| Formula | Case | Method | Remark | ΔE_diss(0 K) [eV] |
|---|---|---|---|---|
| the gas-phase dissociation ZrCl3(NCO) → ZrCl2(NCO) + Cl | - | CCSD(T)//ωB97X-D3(BJ) | not checked against measurements | 4.94 |
| gas-phase dissociation AsH(NEtMe)2 → As(NEtMe)2 + H | - | CCSD(T)//ωB97X-D3(BJ) | not checked against measurements | 2.90 |
| gas-phase dissociation GeH3(hmds) → GeH3 + hmds | hmds: bis(trimethylsilyl)amido | r²SCAN-D4//ωB97X-D3(BJ) | not checked against measurements | 3.48 |
| the gas-phase dissociation Cu(acac)(py) → Cu(acac) + pyridine | acac: acetylacetonato, py: pyridine | r²SCAN-D4//ωB97X-D3(BJ) | not checked against measurements | 1.56 |
| gas-phase dissociation TaCl3(OMe) → TaCl2(OMe) + Cl | - | CCSD(T)//ωB97X-D3(BJ) | not checked against measurements | 4.18 |
| gas-phase dissociation Nb(SiMe3)Cl4 → Nb(SiMe3)Cl3 + Cl | - | r²SCAN-D4//ωB97X-D3(BJ) | not checked against measurements | 3.52 |
| gas-phase dissociation Mg(NH2)(NHtBu) → Mg(NH2) + NHtBu | - | PBE0-D3(BJ)//ωB97X-D3(BJ) | not checked against measurements | 3.12 |
| gas-phase dissociation Nb(SiMe3)F4 → NbF4 + SiMe3 | - | r²SCAN-D4//ωB97X-D3(BJ) | not checked against measurements | 2.00 |
| gas-phase dissociation Si(NH2)(NMe2)2 → Si(NH2)(NMe2) + NMe2 | - | CCSD(T)//ωB97X-D3(BJ) | not checked against measurements | 1.85 |
| the gas-phase dissociation CoH(iPr-amd) → Co(iPr-amd) + H | iPr-amd: N,N'-diisopropylacetamidinato | B2GP-PLYP-D3(BJ)//ωB97X-D3(BJ) | not checked against measurements; spin-contaminated; an electronic state is unsure | 3.42 |
| gas-phase dissociation Cu(MeCp)2 → Cu(MeCp) + MeCp | - | PBE0-D3(BJ)//ωB97X-D3(BJ) | not checked against measurements | 2.21 |
| TeH + NiPr2 dissociation channel of the isolated TeH(NiPr2) molecule | - | r²SCAN-D4//ωB97X-D3(BJ) | not checked against measurements | 1.37 |
| gas-phase dissociation Ti(NMe2)3(SMe) → Ti(NMe2)2(SMe) + NMe2 | - | r²SCAN-D4//ωB97X-D3(BJ) | not checked against measurements | 3.37 |
| gas-phase dissociation Ru(NH2)(hfac)(CO)2 → Ru(NH2)(hfac)(CO) + CO | hfac: hexafluoroacetylacetonato | PBE0-D3(BJ)//ωB97X-D3(BJ) | not checked against measurements; a ground state's spin is unsure | 1.58 |
| the gas-phase dissociation AlCl2(hmds) → AlCl(hmds) + Cl | hmds: bis(trimethylsilyl)amido | ωB97M-V//ωB97X-D3(BJ) | not checked against measurements | 5.24 |
| gas-phase dissociation BMe2(acac) → BMe2 + acac | acac: acetylacetonato | ωB97M-V//ωB97X-D3(BJ) | not checked against measurements | 5.67 |